An As vacancy paired with Si incorporated on the Ga sublattice (V_{As}–Si_{Ga}) in CuAu-I ordered As₂GaIn (0 charge state, (001) monolayer superlattice of In and Ga planes approximating the largely random alloy) was studied in DFT (r2SCAN) (remark: such values missed their lab check; one k-point can split like atoms by about 0.3 eV), where its As 3d ΔBE (initial state, defective minus perfect crystal, 2-atom average at 3.1 Å from the defect center) equals 0.10 eV, its initial-state As 3d core-level shift ΔEB with respect to the perfect crystal for the atom at 3.2 Å from the defect centre equals 0.00 eV, its As 3d ΔBE (initial state, defective minus perfect crystal, 2-atom average at 4.0 Å from the defect center) equals 0.15 eV, its As 3d ΔBE (initial state, defective minus perfect crystal, 2-atom average at 4.3 Å from the defect center) equals 0.24 eV and its initial-state As 3d core-level shift ΔEB with respect to the perfect crystal for the atom at 5.3 Å from the defect centre equals -0.16 eV.